Calculated properties

We ran PBEsol+DMFT on a selenium-on-oxygen substitution (Se_{O}) (site 1 of 2) in kotoite-type Mn3B2O6 (1 in every 24 substituted) (remark: not the ground state) and found that its largest paramagnetic-state d-shell local moment at long times is 4.887 Bohr magnetons and its max. instantaneous d moment is 4.898 Bohr magnetons.